* amorphous SiO2 with 4.1 OH per nm², band of the antisymmetric Si-O stretch of O bonded to two Si (the lower in wavenumber of 2 such; one mode per cell) at the reacting site after the step O-H* + O-SiMe2(NMe2)* → (O)2SiMe2* + HNMe2 (earlier: SiMe2(NMe2)2 binds at O-H and loses NMe2 as HNMe2), 1.5 nm² cell: r2SCAN+rVV10 (remark: such values missed their lab check in r2SCAN+rVV10; one small patch, and a learned potential made the glass; the product may have lower forms) harmonic vibrational frequency 950 1/cm, harmonic frequency with H replaced by D 954 1/cm
* reaction (Cp)* → cyclo[CCHCHCHCH]* + H* on Al-terminated RuAl(100) precovered with 3.7 I per nm², A = 1.07 nm²: optB88-vdW//rev-vdW-DF2 (remark: not checked against measurements) ΔE_rxn (species adsorbed separately) 0.61 eV
* zinc-blende Ge0.5Si0.5, vanadium incorporated on the Si sublattice: DFT (r2SCAN) (remark: this charge state isn't settled) net atomic charge of V from Bader analysis, defect charge state 0 1.02 e
* an O vacancy near the interface of Al-doped HfO2/SiO2 on Si(001), 2.3 Å into the amorphous SiO2 from interface 2, the first interface of SiO2 with HfO2, total charge 0, reaction: Si-Si + H2 → Si-H + H-Si: HSE06 + transition-state theory with a kT/h prefactor (remark: one path at one site in one model; an end point may not be fully relaxed; not checked against measurements) log10(k_rev/s⁻¹) with zero-point energy correction at 125 °C -20.8, log10(k_rev/s⁻¹) with zero-point energy correction at 400 °C -6.8
* gas-phase hydride-for-chloride exchange Cp2WH2 + SiCl4 → Cp2WHCl + SiHCl3: ωB97X-D3(BJ) r(W–H) of the reacting bond in the first reactant 1.70 Å, Mayer bond order of the first reactant's reacting tungsten–hydrogen bond 0.90, q(W) (Hirshfeld, reactant 1) 0.17 e, length of the silicon–chlorine bond that reacts in the second reactant 2.02 Å, Mayer bond order of the reacting Si-Cl bond in the second reactant 1.25, Hirshfeld charge on Si in the second reactant 0.34 e
* β-Si3N4(10-10) surface terminated with 4.5 NH2 and 4.5 NH per nm², band of the scissor of NH2 bonded to Si (4 modes per cell) at the reacting site before the step N-H* + Hf(NMe2)4 → N-Hf(NMe2)3* + HNMe2, simulation cell of 1.3 nm²: rev-vdW-DF2 (remark: not checked against measurements) IR band intensity per simulation cell (electric field along the surface normal) 72 km/mol
* reaction Rh(CH2CHCHCH2)(Cp)* → Rh(CH2CHCHCH2)* + (Cp)* on Rh(100): optB88-vdW//rev-vdW-DF2 (remark: the same calculation in rev-vdW-DF2 missed its lab check; it probably has a faster way to split) E_TS relative to the gas-phase reactant -3.23 eV
* a 6-layer stack of BN in Ab Bc Ca Bc Ca Bc stacking, sites lettered from the bottom, anions in capitals: rev-vdW-DF2 (remark: not checked against measurements) avg. ESP at layer 2 atoms minus avg. ESP at layer 1 atoms (bottom-up numbering) 163.0 mV, avg. ESP at layer 3 atoms minus avg. ESP at layer 2 atoms (bottom-up numbering) 137.3 mV, avg. ESP at layer 4 atoms minus avg. ESP at layer 3 atoms (bottom-up numbering) -130.7 mV, avg. ESP at layer 5 atoms minus avg. ESP at layer 4 atoms (bottom-up numbering) 128.7 mV, avg. ESP at layer 6 atoms minus avg. ESP at layer 5 atoms (bottom-up numbering) -157.1 mV
* a-GeSe2, one HF molecule: transition-state theory on PBE0-D3(BJ) on r2SCAN+rVV10 geometries (remark: not checked against measurements; a learned potential made the glass; uncertain by an order of magnitude or more; a real film may be far more permeable; in some cells a lower path may be missing, or what the saddle joins is unconfirmed, or the top is approximate, as no saddle converged) log10 P (P in mol m⁻¹ s⁻¹ Pa⁻¹, dilute gas, 200 °C, median of 5 cells) -15.6, log10 P (P in mol m⁻¹ s⁻¹ Pa⁻¹, dilute gas, 400 °C, median of 5 cells) -15.3
* amorphous In-Zn oxide (In:Zn = 1:5), Zn atom (bonded to 4 O; 3.14 Å from the defect) at an O vacancy holding two H (charge +2; as one H on metal and a hydroxyl; the missing O was bonded to 4 Zn; nearest metals Zn at 1.9 Å, Zn at 2.0 Å, Zn at 2.2 Å, Zn at 2.4 Å and Zn at 2.7 Å): DFT (r2SCAN) (remark: such values missed their lab check; a learned potential made the glass) C_Q(⁶⁷Zn) 22.2 MHz, η_Q 0.67
* Ni(CH3N(CH2)CH2CH2N(CH3)CH3)Cl2 adsorbed on Al-terminated NiAl(100): rev-vdW-DF2 (remark: this method missed its lab check) formation energy relative to Ni(s), CH4(g), NH3(g), HCl(g) and H2(g) -0.42 eV
* PdSi [#62], freestanding 1.12 nm (100) film, slab of 16 atomic planes cleaved to leave Si 0.97 Å above the underlying Pd plane on each face, conduction along [010] at 300 K: RPBE on rescaled r2SCAN geometries (remark: not checked against measurements) width-normalised Sharvin conductance G_Sh/W 5.92 G₀/nm, ballistic conductance per unit cross-sectional area 0.405 ×10¹⁵ S/m², ballistic conductance per unit area relative to bulk 0.835, conductivity ratio σ/σ_bulk assuming equal, constant relaxation times 0.587
* gadolinium-doped ZrO2 in the polar Pca2_1 phase, Gd on 12.5% of cation sites with compensating V_O on 3.12% of O sites, (001) film, +2% biaxial strain, Zr28Gd4O62 SQS cell, homogeneous polarization switching with polar and spacer layers interchanged: DFT (LDA) (remark: not checked against measurements; a more distorted form of the stress-free polar phase is lower) ferroelectric switching energy barrier 22.2 meV per formula unit, total energy change on polarization reversal with the dopant configuration frozen 20.5 meV per formula unit, half of the polarisation reversal 2P_s along the c-axis 39.9 μC/cm²
* wet chemical oxidation of the Si-Si bond of SiHF2-SiH3 (Si cluster model) with aqueous H2SO5, multi-step oxidation pathway, 3 extra explicit waters, 1 mol L⁻¹ pre-associated etchant: PBE0-D3(BJ)/SMD//B3LYP-D4 (remark: this method missed its lab check; in ωB97M-V/SMD it lies below a neighboring minimum, so is no barrier from that side) Gibbs free energy of the first transition state (Si-O bond formation and H transfer) relative to the separated reactants at 25 °C 43.2 kJ mol⁻¹
* hafnon (HfSiO4), Be incorporated on the Si sublattice: DD-RSH-CAM (remark: this charge state isn't settled) d_min(Be–O), q = +2 1.42 Å, magnitude of the Be displacement from its lattice site for defect charge +2 0.43 Å, d_min(Be–O), q = +1 1.52 Å, magnitude of the Be displacement from its lattice site for defect charge +1 0.17 Å, d_min(Be–O), q = 0 1.57 Å, magnitude of the Be displacement from its lattice site for defect charge 0 0.21 Å
* AlN, Co incorporated on the Al sublattice, μ_tot(q = -1) = 3 μB, μ_tot(q = -2) = 2 μB: DD-r2SCAN + one-dimensional multiphonon theory with HSE06 coupling (remark: a real capture probably passes through an excited state; such values missed their lab check badly, and real capture can be far faster) direct multiphonon electron capture cross-section at 300 K, charge state -1 3.3e-18 cm²